Simulation summary

According to SevenNet-l3i5 (machine-learned potential), a Br<sub>O</sub> center in layered lithium niobite (on 1 of 16 sublattice sites) has an energy of substitution of 5.28 eV.